a low-density amorphous structure of InGaZnO4 at 4.75 grams per cubic centimetre (defect-free, quenched sample 7) was studied in r2SCAN ΔSCF (remark: such values missed their lab check; a learned potential made the glass), where its shift in the average binding-energy separation (O 1s minus In 3d) with respect to crystalline In2O3 equals 0.14 eV, its Δ[EB(O 1s) − EB(Ga 2p)] (mean binding energies, relative to crystalline β-Ga2O3) equals -0.24 eV and its shift in the average binding-energy separation (O 1s minus Zn 2p) with respect to crystalline ZnO equals -0.44 eV. Within LAK on r2SCAN geometries, a Ga atom (bonded to 5 O; 3.36 Å from the defect) at interstitial H (charge -1; as H on metal; nearest metals In at 1.8 Å, Ga at 2.7 Å, Ga at 2.7 Å, Zn at 2.8 Å and Zn at 2.9 Å) in amorphous In-Ga-Zn-O (In:Ga:Zn = 1:3:2) (remark: such values missed their lab check; a learned potential made the glass; usually not the lowest form at this charge) is found to have a ⁷¹Ga C_Q of 7.3 MHz. Within RPBE on r2SCAN+rVV10 geometries, one Sr atom on free-standing graphene with a single C vacancy (remark: not checked against measurements) is found to have an Eb for penetration through the sheet, from the landing site of 7.00 eV. Interstitial Os (Os_i) in diamond cubic Si (charge -1, spin 1/2, about D2d symmetry, nucleus: Si with 4 Si at 2.35 to 2.36 Å, 5.95 Å from the atom with the most spin, mean of 8 alike) was studied in HSE06 (remark: the isotropic part lacks core polarization), where its eigenvalue of A(²⁹Si) closest to zero equals -5.92 MHz, its middle principal silicon-29 HFC value by magnitude equals -6.08 MHz and its largest-magnitude principal component of A(²⁹Si) equals -7.85 MHz. antipolar orthorhombic (Pbca) ZrO2 with Sr on 3.12% of the cation sites and compensating vacancies on 1.56% of the O sites (clamped to the polar phase's (111) plane at -1% biaxial strain, in its own lowest orientation, one quasi-random Zr31SrO63 cell) was studied in r2SCAN+rVV10, where its Bader charge of Sr (average) equals 1.59 e, its Bader charge of Zr (average) equals 2.68 e and its Bader charge of O (average) equals -1.35 e. Within r2SCAN, a Cr atom occupying an Al lattice site (Cr_Al) in sapphire (Al2O3) is found to have an on-site magnetic moment of Cr in the +2 charge state, integrated over the PAW sphere of 1.15 μB, an on-site magnetic moment of Cr in the +1 charge state, integrated over the PAW sphere of 1.86 μB, an on-site magnetic moment of Cr in the 0 charge state, integrated over the PAW sphere of 2.63 μB, an on-site magnetic moment of Cr in the -1 charge state, integrated over the PAW sphere of 3.35 μB and an on-site magnetic moment of Cr in the -2 charge state, integrated over the PAW sphere of 3.86 μB. Within transition-state theory on HSE06-D3(BJ)//r2SCAN+rVV10, the reaction Si3H8(g) → SiH(SiH3)2* + H* (dissociative adsorption) at the two atoms of one dimer (bare Ge and bare Ge) on Ge(001)-(2×1):H surface, apart from the reacting sites (2.56 nm² cell) (remark: r2SCAN+rVV10 missed its lab check on barriers) is found to have a log₁₀ of the rate of crossing the barrier from the gas, per free site, in s⁻¹, at p = 1 Torr and T = 300 °C of 2.2, a log₁₀ of the rate of crossing the barrier from the gas, per free site, in s⁻¹, at p = 1 Torr and T = 400 °C of 2.0, a log₁₀ of the rate of crossing the barrier from the gas, per free site, in s⁻¹, at p = 1 Torr and T = 500 °C of 1.8, a log10 of the rate coefficient in s⁻¹ for crossing the barrier out of the adsorbed state at 300 °C of 7.3, a log10 of the rate coefficient in s⁻¹ for crossing the barrier out of the adsorbed state at 400 °C of 8.1 and a log10 of the rate coefficient in s⁻¹ for crossing the barrier out of the adsorbed state at 500 °C of 8.7. Within r2SCAN+rVV10 on rescaled rev-vdW-DF2 geometries, the Ag_Rh defect 4.3 Å below the Rh(111) surface (remark: the same calculation in rev-vdW-DF2 missed its lab check on pure metals; the slab may have a lower magnetic state) is found to have an Ag_Rh defect formation energy with chemical potentials from solid Ag and solid Rh of 1.24 eV.